Simulation summary

tetragonal IrNi5Zn4(101) (space group P4/mmm), 7.8 Å film / DFT (PBEsol) / work function 4.42 eV
monoclinic MgCdZnO3 (space group P2/m), Ga-for-Zn substitution (site 2 of 2), 12.5% Ga / hybrid DFT (HSE06) / calculated widest gap near the Fermi level 1.839 eV / calculated gap between filled and empty levels 0.000 eV
monoclinic Cu3Au2Sn (space group C2) / DFT (r2SCAN) / density of states within about 0.4 eV of the Fermi level 0.263 states/eV per atom
Cu11Sb3 (space group Pm), neutral Cu vacancy (site 2 of 11), 28-atom cell / DFT (PBEsol) / density of states within about 0.4 eV of the Fermi level 0.273 states/eV per atom
rhombohedral Pt3Ag2(10-11) (space group R-3m), 4.8 Å film / r2SCAN+SOC / calculated band gap 0.00 eV
Ti3TaGa2C2 (space group P3m1), (11-20) surface, 6.1 Å film / DFT (r2SCAN) / density of states within about 0.2 eV of the Fermi level 0.586 states/eV per atom
tetragonal ScFe2Al4 (space group I4/mmm) / PBEsol+DMFT / largest lasting moment of a d shell in the paramagnet 1.215 μB / largest instantaneous moment of a d shell 2.042 μB
tetragonal CdHg2S3 (space group I-4m2), neutral S interstitial, 30-atom cell, from the pure elements / MS-B86bl (remark: doubtful: it includes the strain energy of another functional's geometry) / formation energy 1.54 eV
tetragonal La2Pt4Al3Si (space group P-4m2) / SCAN+rVV10 / density of states within about 0.4 eV of the Fermi level 0.545 states/eV per atom
monoclinic Sr3Cu2In4 (space group C2/m) / DFT (r2SCAN) / formation energy -0.39 eV per atom
orthorhombic Cu2CdSiS2Se2 (space group Fmm2) / DFT (r2SCAN) / calculated band gap 1.10 eV
monoclinic In2GaAl2As5(100) (space group C2), 18.5 Å film / r2SCAN+rVV10 (remark: doubtful: it includes the strain energy of another functional's geometry) / surface energy 1.15 J/m²
monoclinic AgNCO (space group P21/m), Se-for-Ag substitution, 1 in 8 / hybrid DFT (HSE06) (remark: doubtful: it includes the strain energy of another functional's geometry) / substitution energy 1.91 eV
rutile-type nickel(II) fluoride, In-for-Ni substitution, 1 in 8 / DFT (r2SCAN) / substitution energy 0.67 eV
tetragonal Nb2Ni(100) (space group I4/mcm), 6.2 Å film / hybrid DFT (HSE06) / density of states within about 0.2 eV of the Fermi level 0.862 states/eV per atom
MgTi2C (space group R-3m), Si substituting for C, 1 in 7 / optB88-vdW (remark: doubtful: it includes the strain energy of another functional's geometry) / substitution energy 2.83 eV